Computed values

## dried amorphous SiO2, with strained, exposed Si and 1.4 free OH per nm², C atom (bonded to 3 H and C) of intact adsorbed Si(nPr)(OMe)3, coverage 0.69 per nm²
PBEsol ΔSCF on r2SCAN+rVV10 geometries results
remark: its lab check passed, but had no case like this; one small patch, and a learned potential made the glass; the surface is metastable, as it has a lower form
C 1s binding energy (referenced to the vacuum level of the adsorbate-free surface, calibrated to one measured line): 290.99 eV